| crystal | space group | method | E_form [eV per atom] |
|---|---|---|---|
| rhombohedral ordered ZnSe0.75Te0.25 | R3m | PET-OMat-S (machine-learned potential) | -0.63 |
| rhombohedral B5P3AsSb | R3m | HSE06 hybrid DFT | -0.15 |